Simulation summary

BiNiF₆ in R3̄, Pb incorporated on the Bi sublattice, 1/4 substitution | PBEsol | D(E) averaged from about 0.4 eV below to about 0.4 eV above EF: 0.319 states/eV per atom | DOS spin polarization near EF: 18.74 % | largest single-site spin moment (m_max): 1.086 μB
Ba2SrZn in P4/mmm | r²SCAN+SOC | D(E) averaged from about 0.4 eV below to about 0.4 eV above EF: 1.042 states/eV per atom
Sc₆IrAg₅ in C2/m, neutral Ag vacancy (site 1 of 3), 36-atom supercell | r²SCAN | D(E) averaged from about 0.4 eV below to about 0.4 eV above EF: 0.755 states/eV per atom
VSnS₂Se₂ in P3̄m1, Cr incorporated on the vanadium sublattice, 1/4 substitution | HSE06 | D(E) averaged from about 0.4 eV below to about 0.4 eV above EF: 0.171 states/eV per atom | DOS spin polarization near EF: 61.26 % | total magnetization of the cell: 5.372 μB | largest single-site spin moment (m_max): 3.082 μB
Ti₃Ir₂Ga₃ in P6̄2m | r²SCAN | D(E) averaged from about 0.4 eV below to about 0.4 eV above EF: 0.419 states/eV per atom
PtPdAuBi in F4̄3m, neutral Au vacancy, 32-atom supercell | HSE06 | D(E) averaged from about 0.4 eV below to about 0.4 eV above EF: 0.284 states/eV per atom
Zr5CoSb3 in P63/mcm, Cu substituting for Co, 1 in 4 | r²SCAN | D(E) averaged from about 0.4 eV below to about 0.4 eV above EF: 0.635 states/eV per atom
Ca₂Cu₃AlGe₄ in P4̄m2, Ga incorporated on the Ge sublattice (site 2 of 3), x_Ga = 25% | PBEsol | D(E) averaged from about 0.4 eV below to about 0.4 eV above EF: 0.295 states/eV per atom